{"compound": "ScGaAlN₃", "space_group": "P6₃mc, No. 186", "system": "C substitutional on N (next to 3 Al and 1 Sc), substituted fraction x = 1/18", "method": "PBEsol", "substitutional energy [eV]": 4.2}
{"compound": "Au5In", "space_group": "P4/mmm", "system": "Zn substituting for Au (next to 9 Au and 1 In), 1 in 20", "method": "PBEsol", "substitutional energy [eV]": -0.3}
{"compound": "Ca₅Sn₂Sb", "space_group": "Fmmm, No. 69", "system": "Zn substitutional on Sn, substituted fraction x = 1/8", "method": "HSE06", "substitutional energy [eV]": 1.7}
{"compound": "antimony selenoiodide (SbSeI)", "space_group": "P2₁/c, No. 14", "system": "Br substitutional on I, substituted fraction x = 1/12", "method": "rev-vdW-DF2", "substitutional energy [eV]": -0.2}
{"compound": "Mg₃CdZn₂O₆", "space_group": "Pmm2, No. 25", "system": "Hg substitutional on Zn (site 1 of 2), substituted fraction x = 1/8", "method": "r²SCAN+rVV10", "remark": "doubtful: it includes the strain energy of another functional's geometry", "substitutional energy [eV]": 2.9}
{"compound": "ordered Pt₃Ge₁.₅Si₀.₅", "space_group": "C2/m, No. 12", "system": "Au substitutional on Pt (next to 3 Ge, 5 Pt and 2 Si), substituted fraction x = 1/18", "method": "r2SCAN", "substitutional energy [eV]": 1.0}
{"compound": "TiPtS₄", "space_group": "P3̄m1, No. 164", "system": "Rh substitutional on Pt, substituted fraction x = 1/6", "method": "HSE06+D3(BJ)", "remark": "doubtful: it includes the strain energy of another functional's geometry", "substitutional energy [eV]": -0.2}
{"compound": "Mg₈Ag₂In", "space_group": "Imm2, No. 44", "system": "Sn substitutional on In, substituted fraction x = 1/4", "method": "PBEsol", "substitutional energy [eV]": -0.2}
{"compound": "Cu₇Zn", "space_group": "Fm3̄m, No. 225", "system": "Ga substitutional on Zn, substituted fraction x = 1/4", "method": "OFR2", "remark": "doubtful: it includes the strain energy of another functional's geometry", "substitutional energy [eV]": -0.1}
{"compound": "LaSc3Zn4", "space_group": "P4/mmm", "system": "Ta substituting for Sc (site 2 of 3), 1 in 12", "method": "HSE06", "remark": "doubtful: it includes the strain energy of another functional's geometry", "substitutional energy [eV]": 2.1}
{"compound": "Cd4OF6", "space_group": "P42/nmc", "system": "H substituting for F (site 1 of 2), 1 in 24", "method": "PBEsol", "substitutional energy [eV]": 3.7}
{"compound": "ScAl2B3N6", "space_group": "Cm", "system": "Ge substituting for Al (site 2 of 2), 1 in 6", "method": "GAM", "remark": "doubtful: it includes the strain energy of another functional's geometry", "substitutional energy [eV]": 3.0}
{"compound": "ScAuSnS₂Se", "space_group": "Cmcm, No. 63", "system": "Pb substitutional on Au, substituted fraction x = 1/6", "method": "r2SCAN", "remark": "doubtful", "substitutional energy [eV]": 0.5}
{"compound": "TaMo3Se8", "space_group": "Pmm2", "system": "S substituting for Se (site 3 of 4), 1 in 16", "method": "r²SCAN+D3(BJ)", "remark": "doubtful: the cells may differ in a second way, such as a distortion that only some of them made, so their differences needn't come from the stated change", "substitutional energy [eV]": -0.4}
{"compound": "α-Sn", "space_group": "Fd-3m", "system": "Mg substituting for Sn, 1 in 32", "method": "HSE06", "substitutional energy [eV]": 1.1}
{"compound": "BaCa₂MgSi₂O₈", "space_group": "P3̄, No. 147", "system": "Sb substitutional on Si, substituted fraction x = 1/6", "method": "HSE06", "remark": "doubtful: it includes the strain energy of another functional's geometry", "substitutional energy [eV]": 7.3}
{"compound": "Fr₂MoAgBr₆", "space_group": "Fm3̄m, No. 225", "system": "Cs substitutional on Fr, substituted fraction x = 1/8", "method": "PBEsol", "substitutional energy [eV]": -0.2}
{"compound": "La₄Zn₃Si₅", "space_group": "P6̄m2, No. 187", "system": "Cu substitutional on Zn (site 1 of 2), substituted fraction x = 1/9", "method": "PET-OMAD-S (machine-learned potential)", "substitutional energy [eV]": 0.0}
{"compound": "ordered HfSnS₂.₅Se₁.₅", "space_group": "Pm, No. 6", "system": "As substitutional on S (site 2 of 5), substituted fraction x = 1/10", "method": "PBEsol", "remark": "doubtful: it includes the strain energy of another functional's geometry", "substitutional energy [eV]": 2.7}
{"compound": "MgScGa6", "space_group": "P4/mmm", "system": "Cd substituting for Ga (site 1 of 2), 1 in 24", "method": "PBEsol", "substitutional energy [eV]": 0.3}
{"compound": "AgNCO", "space_group": "R3̄, No. 148", "system": "Co substitutional on Ag, substituted fraction x = 1/6", "method": "HSE06", "substitutional energy [eV]": -0.5}
{"compound": "Ba₃ZrFe₂O₉", "space_group": "P3̄m1, No. 164", "system": "K substitutional on Ba (site 2 of 2), substituted fraction x = 1/9", "method": "r²SCAN+rVV10", "remark": "doubtful: the cells may differ in a second way, such as a distortion that only some of them made, so their differences needn't come from the stated change", "substitutional energy [eV]": 4.1}
{"compound": "epsilon-gallium selenide", "system": "Hf substitutional on Ga (site 1 of 2), substituted fraction x = 1/16", "method": "rVV10", "remark": "doubtful", "substitutional energy [eV]": 0.7}
{"compound": "Ba₂IrPt₃Ge₄", "space_group": "P4̄m2, No. 115", "system": "Sr substitutional on Ba, substituted fraction x = 1/8", "method": "BEEF-vdW", "remark": "doubtful: it includes the strain energy of another functional's geometry", "substitutional energy [eV]": -0.1}